{"compound": "amorphous gallium zinc oxide with an atomic Ga:Zn ratio of 1:2", "system": "O atom (bonded to 1 Ga and 3 Zn; 2.60 Å from the defect) at an O vacancy (charge +2; the missing O was bonded to 1 Ga and 3 Zn; nearest metals Ga at 2.1 Å, Zn at 2.2 Å, Zn at 2.4 Å, Zn at 3.1 Å and Zn at 3.1 Å)", "method": "HSE06 on r2SCAN geometries", "remark": "such values missed their lab check; a learned potential made the glass", "¹⁷O quadrupole coupling constant (C_Q) [MHz]": -3.39}
{"compound": "Ta", "space_group": "Im-3m", "system": "free-standing 0.83 nm diameter [110] nanowire, 14 atoms per repeat", "method": "r2SCAN", "remark": "magnetic here, unlike the bulk, perhaps spuriously; functionals differ widely on its moments", "density of states at the Fermi level [states/(eV atom)]": 0.521}
{"compound": "wurtzite GaN", "space_group": "P63mc", "system": "vacancy of Ga, charge -3", "method": "r2SCAN", "remark": "such values missed their lab check", "initial-state chemical shift of the N 1s binding energy with respect to the defect-free host, averaged over 3 atoms located 2.1 Å from the center of the defect [eV]": -2.59, "initial-state N 1s core-level shift ΔE_B with respect to the perfect crystal for the atom at 2.2 Å from the defect centre [eV]": -2.55}
{"compound": "bare a-InGaZnO4 surface", "system": "Cl atom (bonded to 2 Zn of the surface) of reacted MoO2Cl2 (split into ClMoO2 (on Ga and O) and Cl (on Zn)), coverage 0.86 per nm²", "method": "r2SCAN ΔSCF on r2SCAN+rVV10 geometries", "remark": "not checked against measurements; one small patch, and a learned potential made the glass; other products may be lower", "Cl 2p3/2 XPS chemical shift referenced to the Cl atom bonded to Mo in the free MoO2Cl2 molecule [eV]": -1.89, "Cl 2p3/2 binding-energy shift excluding final-state relaxation, relative to Cl bound to Mo in gaseous MoO2Cl2 [eV]": -0.73, "Cl 2p3/2 final-state shift (screening part only) vs. Mo-bonded Cl in MoO2Cl2(g) [eV]": -1.16}
{"compound": "β-gallium(III) oxide", "space_group": "C2/m", "system": "Ga vacancy complexed with an O vacancy (VGa–VO), charge 0, spin 1/2, on the Ga site with 4 O at a mean 1.84 Å and the O site with 3 Ga at a mean 1.91 Å, about Cs symmetry, nucleus: Ga with 4 O at 1.82 to 1.87 Å, 4.29 Å from the atom with the most spin", "method": "HSE06", "⁶⁹Ga quadrupolar coupling constant C_Q [MHz]": 16.1, "EFG asymmetry parameter η": 0.63, "∫(ρ↑ − ρ↓) dV over the atom's Voronoi cell [electrons]": 0.000}
{"compound": "V_O with added N near the a-Al2O3/a-InGa3Zn2O8 interface", "system": "1.2 Å into the amorphous Al2O3 from interface 1", "method": "r2SCAN", "remark": "one site in one model; a nearby site is lower; a lower state of another sort isn't counted; includes a wider rearrangement of the stack; a lower structure may be missing; not checked against measurements", "binding energy with respect to atomic N (positive = exothermic binding) at E_F = E_V of amorphous InGa3Zn2O8 [eV]": 1.81, "detachment energy of nitrogen as a free atom when the Fermi level lies at midgap of amorphous InGa3Zn2O8 [eV]": 2.66, "energy released on binding a free N atom, with the Fermi level at the conduction-band minimum of amorphous InGa3Zn2O8 [eV]": 4.91}
{"compound": "single gas-phase pair of neutral Fe and Pb atoms", "system": "lowest electronic state found, spin-unrestricted", "method": "scalar-relativistic r2SCAN", "net number of unpaired electrons at 0.8 Å": 2, "net number of unpaired electrons at 0.9 Å": 2, "net number of unpaired electrons at 1 Å": 2, "net number of unpaired electrons at 1.1 Å": 4}
{"compound": "orthorhombic GeNV3", "space_group": "Cmcm", "system": "r2SCAN structure, axes a < c < b", "method": "PBEsol + Boltzmann transport with a constant relaxation time", "remark": "the same calculation in r2SCAN missed its lab check on Hall coefficients for a constant mean free path; a lower, magnetic state may exist; a component's sign depends on the scattering that is assumed", "initial slope dρ_H/dB of the ordinary Hall resistivity for B ∥ a at 295 K (negative if electron-like) [×10⁻¹⁰ m³/C]": -0.823, "weak-field ordinary Hall coefficient at 295 K with the magnetic field along the b axis [×10⁻¹⁰ m³/C]": -1.44, "weak-field ordinary Hall constant at 295 K for a c-axis field (positive if hole-like) [×10⁻¹⁰ m³/C]": -4.77, "orientationally averaged weak-field ordinary Hall coefficient at 295 K [×10⁻¹⁰ m³/C]": -2.34}
{"compound": "subsurface O_i in TiSi2(111) (C54 phase, Si termination)", "system": "axes a < b < c, the most weakly bound atom of an adsorbed layer of 10.3 O atoms/nm² (7 per cell), with the others left on the surface, most stable site 2.15 to 4.3 Å deep", "method": "rev-vdW-DF2", "remark": "this method missed its lab check on pure metals; the clean surface is partly reconstructed; reference state: metastable, as a structure with one of the layer's atoms under the surface lies lower", "relative energy (on-surface oxygen taken as zero) [eV]": 2.19}
{"compound": "tetragonal (P42/nmc) Hf0.5Zr0.5O2 with Ti on 6.25% of the cation sites", "system": "clamped to the polar phase's (001) plane at -3% biaxial strain, in its own lowest orientation, one quasi-random Hf15Zr15Ti2O64 cell", "method": "PBEsol", "remark": "the same calculation in r2SCAN+rVV10 missed its lab check", "ΔE relative to the polar Pca2_1 film [meV per formula unit]": 7.6}
{"compound": "clean (110) surface of molybdenum", "system": "band of the Ti-Cl stretch of Cl bonded to Mo and Ti (one mode per cell) at the reacting site after the step TiCl4 → TiCl3* + Cl*, 1.1 nm² cell", "method": "PBEsol", "remark": "the product may have lower forms", "mean bond distance of the stretching bonds [angstrom]": 2.309}
{"compound": "P21/c ZrO2 with 6.25% of the cations replaced by La and 6.25% by Ta", "system": "clamped to the polar phase's (001) plane at +2% biaxial strain, in its own lowest orientation, one quasi-random Zr28La2Ta2O64 cell", "method": "r2SCAN+rVV10", "remark": "not checked against measurements", "⟨ε^S⟩, static relative permittivity": 21.7, "ε_zz(0) at fixed strain, z along the film normal, long and twofold axes perpendicular to z": 25.2, "ε_∞ (mean)": 4.87, "lowest eigenvalue of the clamped static dielectric tensor": 17.5, "intermediate principal static dielectric constant (strain-clamped)": 21.8, "greatest principal value of the static relative permittivity tensor at zero strain change": 25.8}